Calculated properties

Q: What does r2SCAN+rVV10 give for Sb6 cluster on Ru(0001) (adsorption only, no surface reaction) (remark: this method missed its lab check; a larger cell may hold a lower, longer shape)?
A: The energy of the heaped or upright form less the flat-lying form is 3.20 eV.